First-principles data

With r2SCAN+U, we obtain for FeCm$_2$SbO$_7$ (#74) an a-axis hole mass m$_h$,a of 2.0 m_e, a hole effective mass along [001] of 2.5 m_e and a b-axis hole mass m$_h$,b of 3.6 m_e.
Calculations on CaCu$_2$F$_6$ (#139) with r2SCAN+U yield a largest sphere-integrated spin magnetic moment of 0.77 μ_B.
Calculations on MgZn$_2$BeO$_4$ (#121) with DFT-r2SCAN yield a shear modulus μ of 61.6 GPa, a modulus of elasticity of 164 GPa, a ν of 0.33, a theoretical density of 4.58 g cm⁻³, a bulk modulus of 158 GPa and a universal anisotropy of 1.4.
Calculations on MgHfPt (P4/nmm) with DFT-r2SCAN yield a Bader volume averaged over Mg sites of 6.3 Å³, a Bader volume averaged over Hf sites of 14.8 Å³ and a Bader volume averaged over Pt sites of 35.4 Å³.
With r2SCAN+rVV10 shifted to the HSE06 gap, we obtain for Cs2SeI2Br4 (I4/mmm) a long-wavelength refractive index of 3.81, an ε$_∞$ of 14.5, a zero-frequency electronic birefringence Δn(0) of 3.345, an optical birefringence at 589 nm of 2.063, an E$_{onset}$ (direct absorption, α = 1/μm) of 0.95 eV and a calculated absorption edge offset above E$_g$ of 0.00 eV.
Calculations on BaAgGe (Imm2) with DFT-r2SCAN yield a minimum Ge–Ge interatomic distance of 2.76 Å, a NN Ag–Ge separation of 2.80 Å, a NN Ba–Ge separation of 3.32 Å and a NN Ba–Ag separation of 3.35 Å.
Calculations on V$_5$Mn$_6$Ga (#71) with DFT-r2SCAN yield a d(log moment)/d(log volume) of 1.74 and a bulk modulus of 83.9 GPa.
With DFT-r2SCAN, we obtain for YCoGe$_2$ (#71) a mean imaginary part of the interband dielectric function from 800 to 2500 nm of 28.
With DFT-r2SCAN, we obtain for SrFePdP (P4/nmm) a principal EFG component V$_{zz}$ at the P site of 0.63 ×10²¹ V/m² and an EFG asymmetry parameter η at the P site of 0.13.
With DFT-r2SCAN, we obtain for BaCaReN$_3$ (#194) an in-plane (ab) electron effective mass of 2.4 m_e and an electron effective mass m$_e$* along the c direction of 1.9 m_e.
With r2SCAN+rVV10, we obtain for C$_{34}$H$_{30}$N$_4$O$_{12}$ (#2) an a-axis electron effective mass of 2.9 m_e.
With DFT-r2SCAN, we obtain for NbNi$_{12}$Al$_3$ (#123) a Bader volume averaged over Nb sites of 11.9 Å³, a Bader volume averaged over Ni sites of 12.7 Å³ and a Bader volume averaged over Al sites of 5.2 Å³.